According to LDA, Rb2NaAgTiSe4 (space group C222) (at 8 GPa) has a volume of 23.5 A^3/atom.
At the r²SCAN level, Ga$_3$Sc$_2$YN$_6$ (space group P-3m1) shows a crystal density of 5.985 g/cc, a mean nearest-neighbour (NN) spacing of 2.203 Å, a cell parameter a of 3.146 Å, a length of lattice vector c of 15.28 Å and a ⟨d⟩ from the Ga site to its 6 NNs of 2.173 Å.
According to LDA, HfPbSe3Te (space group P3m1) has a volume of 25.8 A^3/atom.
At the MGGAC level, Zn$_7$MgO$_8$ (space group P3m1) (+3% biaxial strain in the (0001) plane) shows a calculated band-gap energy of 1.66 eV.
At the GGA-PBEsol level, Cu3Au-type Pt$_3$Hf shows a frequency of the lowest Γ-point optical mode (negative values denote imaginary frequencies) of 117.4 cm-1.
At the rMGGAC level, PbSrSe$_2$ (space group R-3m) shows a calculated band-gap energy of 2.27 eV.
At the MACE-MPA-0 (machine-learned potential) level, Pd$_3$Pt$_3$Ge$_2$Si (space group Amm2) shows an E$_f$ of -0.54 eV atom⁻¹.
According to r2SCAN+D4, Mg$_2$SrO$_3$ (space group Immm) has a frequency of the lowest Γ-point optical mode (negative values denote imaginary frequencies) of 115.3 cm-1, a relative permittivity ε$_r$ (electronic contribution, averaged over directions) of 3.273 and an isotropically averaged refractive index n(λ → ∞) of 1.809.
At the EAM (force field) level, Pt$_2$TaAg (space group Pmm2) shows a Voigt–Reuss–Hill shear modulus of 29.48 GPa, a Hill Young's modulus E$_H$ of 81.38 GPa, a Poisson's ratio ν$_H$ in the Hill approximation of 0.380, a polycrystalline P-wave velocity of 2.989 km s⁻¹, a transverse elastic wave velocity in the polycrystal of 1.314 km s⁻¹ and a Debye temperature from elastic wave velocities of 173.4 K.
At the MACE-MPA-0 (machine-learned potential) level, Ga$_2$In (space group R-3m) (remark: doubtful: it relaxed to a cell whose proportions differ from the given one's by over 8%) shows a volume of 23.7 A^3/atom.
According to r²SCAN, AgPtSc$_2$ (space group P4/mmm) (on the lattice of Sc2NiAg) has a density of states N(E) averaged over approximately E$_F$ ± 0.2 eV of 0.639 states/eV per atom and a ⟨v$_F$⟩ of 5.330 10⁵ m/s.
At the optB88-vdW level, monoclinic ScAlSe2O6F2 (space group #6) (remark: doubtful: it includes the strain energy of another functional's geometry) shows an E$_f$ of -2.26 eV atom⁻¹.